DFT results

compound; case; functional; remark; result
amorphous InGaZnO4 quenched at 270 K/ps; "In atom (bonded to 5 O; to 6 O without the defect; 2.58 Å from the defect) at an O vacancy holding one H (charge -1; as H on metal; the missing O was bonded to 2 In and 1 Zn; nearest metals In at 1.9 Å, In at 2.0 Å, In at 2.6 Å, Ga at 3.2 Å and Ga at 3.3 Å)"; r²SCAN; "not checked against measurements; a learned potential made the glass; metals trap two of the electrons, and in HSE06 such forms are almost never as stable as charge +1; includes a lasting rearrangement of the glass; without the cell's charged background, about 0.2 eV higher per unit of positive charge; with the core hole its sign may differ"; "initial-state ΔBE(In 1s) vs. the In mean in the defect-free film 0.01 eV; initial-state In 1s core-level shift (CLS) from the same atom's binding energy in the pristine structure 0.68 eV"
amorphous phase of In-Ga-Zn-O with 3:2:1 cation stoichiometry; "In atom (bonded to 5 O; to 6 O without the defect; 3.00 Å from the defect) at interstitial H (charge -1; as a hydroxyl; nearest metals Ga at 2.4 Å, Zn at 2.6 Å, In at 2.7 Å, Ga at 2.8 Å and In at 2.9 Å)"; r²SCAN; "not checked against measurements; a learned potential made the glass; it may ionize in a larger cell; metals trap two of the electrons, and in HSE06 such forms are almost never as stable as charge +1; without the cell's charged background, about 0.2 eV higher per unit of positive charge; with the core hole its sign may differ"; "initial-state ΔBE(In 1s) vs. the In mean in the defect-free film 0.19 eV; initial-state In 1s core-level shift (CLS) from the same atom's binding energy in the pristine structure 0.80 eV"
amorphous phase of In-Ga-Zn-O with 4:1:1 cation stoichiometry; "In atom (with a share of the trapped electrons; neighbours O at 2.13, 2.18 and 2.21 Å; nearest metal In at 2.74 Å; 2.69 Å from the defect) at interstitial H (charge -1; as a hydroxyl; nearest metals Ga at 2.5 Å, In at 2.6 Å, In at 2.7 Å, Ga at 2.8 Å and In at 3.1 Å)"; r²SCAN; "not checked against measurements; a learned potential made the glass; metals trap two of the electrons, and in HSE06 such forms are almost never as stable as charge +1; includes a lasting rearrangement of the glass; without the cell's charged background, about 0.2 eV higher per unit of positive charge; with the core hole its sign may differ"; "initial-state ΔBE(In 1s) vs. the In mean in the defect-free film 0.55 eV; initial-state In 1s core-level shift (CLS) from the same atom's binding energy in the pristine structure 0.70 eV"
amorphous In-Ga-Zn oxide (In:Ga:Zn = 2:1:1); "In atom (with a share of the trapped electrons; neighbours O at 2.11, 2.12 and 2.21 Å; nearest metal Zn at 2.66 Å; 4.05 Å from the defect) at interstitial H (charge -1; as a hydroxyl; nearest metals Zn at 2.5 Å, Zn at 2.6 Å, In at 2.6 Å, In at 2.8 Å and Ga at 2.8 Å)"; r²SCAN; "not checked against measurements; a learned potential made the glass; metals trap two of the electrons, and in HSE06 such forms are almost never as stable as charge +1; includes a lasting rearrangement of the glass; without the cell's charged background, about 0.2 eV higher per unit of positive charge; with the core hole its sign may differ"; "initial-state ΔBE(In 1s) vs. the In mean in the defect-free film 0.35 eV; initial-state In 1s core-level shift (CLS) from the same atom's binding energy in the pristine structure 0.38 eV"
amorphous phase of In-Ga-Zn-O with 3:1:1 cation stoichiometry; "In atom (bonded to 4 O and 1 H; to 5 O without the defect; 2.14 Å from the defect) at interstitial H (charge -1; as H on metal; nearest metals In at 1.7 Å, In at 2.1 Å, In at 3.1 Å, In at 3.5 Å and Ga at 4.0 Å)"; r²SCAN; "not checked against measurements; a learned potential made the glass; usually not the lowest form at this charge; includes a lasting rearrangement of the glass; without the cell's charged background, about 0.2 eV higher per unit of positive charge; with the core hole its sign may differ"; "initial-state ΔBE(In 1s) vs. the In mean in the defect-free film 0.39 eV; initial-state In 1s core-level shift (CLS) from the same atom's binding energy in the pristine structure 0.33 eV"
amorphous In-Zn mixed oxide with a molar In-to-Zn ratio of 2:1; "In atom (bonded to 4 O; to 5 O without the defect; 2.15 Å from the defect) at an O vacancy (charge 0; the missing O was bonded to 3 In and 1 Zn; nearest metals In at 1.7 Å, Zn at 1.8 Å, In at 2.2 Å, In at 3.0 Å and In at 3.3 Å)"; r²SCAN; "not checked against measurements; a learned potential made the glass; it may ionize in a larger cell; with the core hole its sign may differ"; "initial-state ΔBE(In 1s) vs. the In mean in the defect-free film 0.27 eV; initial-state In 1s core-level shift (CLS) from the same atom's binding energy in the pristine structure 0.35 eV"
In2O3 (amorphous); "In atom (bonded to 5 O; 2.94 Å from the defect) at interstitial H (charge +1; as a hydroxyl; nearest metals In at 2.6 Å, In at 2.7 Å, In at 2.8 Å, In at 2.9 Å and In at 3.1 Å)"; r²SCAN; "not checked against measurements; a learned potential made the glass; without the cell's charged background, about 0.2 eV higher per unit of positive charge; with the core hole its sign may differ"; "initial-state ΔBE(In 1s) vs. the In mean in the defect-free film 0.09 eV; initial-state In 1s core-level shift (CLS) from the same atom's binding energy in the pristine structure 0.13 eV"
amorphous In-Ga-Zn oxide (In:Ga:Zn = 2:1:2); "In atom (bonded to 5 O; to 6 O without the defect; 3.20 Å from the defect) at an O vacancy holding one H (charge -1; as H on metal; the missing O was bonded to 2 Ga and 1 Zn; nearest metals Zn at 1.7 Å, Ga at 1.8 Å, Ga at 2.6 Å, Zn at 2.9 Å and In at 3.2 Å)"; r²SCAN; "not checked against measurements; a learned potential made the glass; it may ionize in a larger cell; metals trap two of the electrons, and in HSE06 such forms are almost never as stable as charge +1; includes a lasting rearrangement of the glass; without the cell's charged background, about 0.2 eV higher per unit of positive charge; with the core hole its sign may differ"; "initial-state ΔBE(In 1s) vs. the In mean in the defect-free film -0.04 eV; initial-state In 1s core-level shift (CLS) from the same atom's binding energy in the pristine structure -0.10 eV"
amorphous phase of In-Ga-Zn-O with 4:2:3 cation stoichiometry; "In atom (bonded to 5 O; to 6 O without the defect; 2.96 Å from the defect) at interstitial H (charge +1; as a hydroxyl; nearest metals Zn at 2.3 Å, Zn at 2.6 Å, Zn at 2.7 Å, In at 2.8 Å and In at 2.8 Å)"; r²SCAN; "not checked against measurements; a learned potential made the glass; without the cell's charged background, about 0.2 eV higher per unit of positive charge; with the core hole its sign may differ"; "initial-state ΔBE(In 1s) vs. the In mean in the defect-free film 0.45 eV; initial-state In 1s core-level shift (CLS) from the same atom's binding energy in the pristine structure 0.06 eV"
amorphous phase of In-Ga-Zn-O with 10:1:1 cation stoichiometry; "In atom (bonded to 5 O; 3.16 Å from the defect) at an O vacancy (charge +2; the missing O was bonded to 4 In; nearest metals In at 2.1 Å, In at 2.3 Å, In at 2.7 Å, In at 2.9 Å and In at 3.2 Å)"; r²SCAN; "not checked against measurements; a learned potential made the glass; without the cell's charged background, about 0.2 eV higher per unit of positive charge; with the core hole its sign may differ"; "initial-state ΔBE(In 1s) vs. the In mean in the defect-free film -0.34 eV; initial-state In 1s core-level shift (CLS) from the same atom's binding energy in the pristine structure -0.26 eV"
amorphous In-Ga oxide (In:Ga = 1:2); "In atom (bonded to 5 O; 3.28 Å from the defect) at an O vacancy holding two H (charge 0; as two H on metals; the missing O was bonded to 4 Ga; nearest metals Ga at 1.6 Å, Ga at 2.1 Å, Ga at 2.3 Å, Ga at 2.3 Å and Ga at 3.2 Å)"; r²SCAN; "not checked against measurements; a learned potential made the glass; with the core hole its sign may differ"; "initial-state ΔBE(In 1s) vs. the In mean in the defect-free film -0.19 eV; initial-state In 1s core-level shift (CLS) from the same atom's binding energy in the pristine structure -0.18 eV"
amorphous In-Ga oxide (In:Ga = 3:1); "In atom (bonded to 5 O; to 6 O without the defect; 3.42 Å from the defect) at an O vacancy (charge +2; the missing O was bonded to 4 In; nearest metals In at 2.0 Å, In at 2.2 Å, In at 2.3 Å, In at 3.0 Å and Ga at 3.2 Å)"; r²SCAN; "not checked against measurements; a learned potential made the glass; without the cell's charged background, about 0.2 eV higher per unit of positive charge; with the core hole its sign may differ"; "initial-state ΔBE(In 1s) vs. the In mean in the defect-free film 0.49 eV; initial-state In 1s core-level shift (CLS) from the same atom's binding energy in the pristine structure 0.37 eV"
amorphous In-Ga-Zn oxide (In:Ga:Zn = 5:1:3); "In atom (bonded to 5 O; 3.99 Å from the defect) at an O vacancy (charge 0; the missing O was bonded to 2 In, 1 Ga and 1 Zn; nearest metals In at 1.6 Å, In at 2.0 Å, Zn at 2.5 Å, Ga at 2.8 Å and Zn at 3.6 Å)"; r²SCAN; "not checked against measurements; a learned potential made the glass; with the core hole its sign may differ"; "initial-state ΔBE(In 1s) vs. the In mean in the defect-free film 0.24 eV; initial-state In 1s core-level shift (CLS) from the same atom's binding energy in the pristine structure 0.05 eV"
amorphous phase of In-Ga-Zn-O with 5:1:6 cation stoichiometry; "In atom (bonded to 6 O; to 5 O without the defect; 2.94 Å from the defect) at an O vacancy holding one H (charge +1; as H on metal; the missing O was bonded to 3 In; nearest metals In at 2.1 Å, In at 2.3 Å, In at 2.6 Å, In at 2.9 Å and In at 3.3 Å)"; r²SCAN; "not checked against measurements; a learned potential made the glass; without the cell's charged background, about 0.2 eV higher per unit of positive charge; with the core hole its sign may differ"; "initial-state ΔBE(In 1s) vs. the In mean in the defect-free film 0.32 eV; initial-state In 1s core-level shift (CLS) from the same atom's binding energy in the pristine structure 0.13 eV"
amorphous In-Zn mixed oxide with a molar In-to-Zn ratio of 5:1; "In atom (bonded to 6 O; 1.99 Å from the defect) at an O vacancy (charge +2; the missing O was bonded to 3 In; nearest metals In at 2.0 Å, In at 2.3 Å, In at 2.7 Å, In at 3.2 Å and In at 3.3 Å)"; r²SCAN; "not checked against measurements; a learned potential made the glass; without the cell's charged background, about 0.2 eV higher per unit of positive charge; with the core hole its sign may differ"; "initial-state ΔBE(In 1s) vs. the In mean in the defect-free film 0.53 eV; initial-state In 1s core-level shift (CLS) from the same atom's binding energy in the pristine structure 0.50 eV"
amorphous phase of In-Ga-Zn-O with 2:2:1 cation stoichiometry; "In atom (bonded to 5 O; to 4 O without the defect; 2.64 Å from the defect) at interstitial H (charge -1; as a hydroxyl; nearest metals In at 2.6 Å, In at 2.6 Å, In at 2.7 Å, Ga at 2.8 Å and In at 2.8 Å)"; r²SCAN; "not checked against measurements; a learned potential made the glass; it may ionize in a larger cell; metals trap two of the electrons, and in HSE06 such forms are almost never as stable as charge +1; without the cell's charged background, about 0.2 eV higher per unit of positive charge; with the core hole its sign may differ"; "initial-state ΔBE(In 1s) vs. the In mean in the defect-free film 0.59 eV; initial-state In 1s core-level shift (CLS) from the same atom's binding energy in the pristine structure 0.19 eV"
amorphous phase of In-Ga-Zn-O with 1:1:2 cation stoichiometry; "In atom (with a share of the trapped electrons; neighbours O at 2.14, 2.14, 2.39 and 2.46 Å; nearest metal Zn at 2.60 Å; 1.85 Å from the defect) at an O vacancy holding one H (charge -1; as H on metal; the missing O was bonded to 2 In and 2 Zn; nearest metals Zn at 1.6 Å, In at 1.9 Å, Zn at 2.3 Å, In at 2.8 Å and Zn at 3.5 Å)"; r²SCAN; "not checked against measurements; a learned potential made the glass; metals trap two of the electrons, and in HSE06 such forms are almost never as stable as charge +1; without the cell's charged background, about 0.2 eV higher per unit of positive charge; with the core hole its sign may differ"; "initial-state ΔBE(In 1s) vs. the In mean in the defect-free film 0.14 eV; initial-state In 1s core-level shift (CLS) from the same atom's binding energy in the pristine structure -0.13 eV"
amorphous phase of In-Ga-Zn-O with 3:1:2 cation stoichiometry; "In atom (with a share of the trapped electrons; neighbours O at 2.18, 2.18, 2.25, 2.38 and 2.52 Å; nearest metal Zn at 3.23 Å; 5.09 Å from the defect) at interstitial H (charge -1; as a hydroxyl; nearest metals Ga at 2.5 Å, In at 2.8 Å, Zn at 2.8 Å, Zn at 3.2 Å and Ga at 3.3 Å)"; r²SCAN; "not checked against measurements; a learned potential made the glass; it may ionize in a larger cell; metals trap two of the electrons, and in HSE06 such forms are almost never as stable as charge +1; without the cell's charged background, about 0.2 eV higher per unit of positive charge; with the core hole its sign may differ"; "initial-state ΔBE(In 1s) vs. the In mean in the defect-free film 0.34 eV; initial-state In 1s core-level shift (CLS) from the same atom's binding energy in the pristine structure -0.09 eV"
amorphous phase of In-Ga-Zn-O with 1:3:2 cation stoichiometry; "In atom (neighbours O at 2.01, 2.04, 2.06 and 2.12 Å; nearest metal Ga at 3.21 Å), defect-free, melt-quenched sample 1"; r²SCAN; "not checked against measurements; a learned potential made the glass"; initial-state ΔBE(In 1s) vs. the In mean in the defect-free film 0.05 eV
amorphous phase of In-Ga-Zn-O with 1:1:4 cation stoichiometry; "In atom (bonded to 6 O; to 5 O without the defect; 2.63 Å from the defect) at an O vacancy holding two H (charge +2; as one H on metal and a hydroxyl; the missing O was bonded to 2 Ga and 1 Zn; nearest metals Ga at 1.8 Å, Zn at 1.9 Å, Ga at 2.0 Å, Ga at 3.2 Å and Ga at 3.4 Å)"; r²SCAN; "not checked against measurements; a learned potential made the glass; without the cell's charged background, about 0.2 eV higher per unit of positive charge; with the core hole its sign may differ"; "initial-state ΔBE(In 1s) vs. the In mean in the defect-free film -0.28 eV; initial-state In 1s core-level shift (CLS) from the same atom's binding energy in the pristine structure 0.07 eV"